Computed values

Calculations on rhombohedral Zn2HgBeS4 (11-20) (space group R3m) (9.4 Å film) with HSE06 yield a conduction band minimum below the vacuum level of 3.67 eV.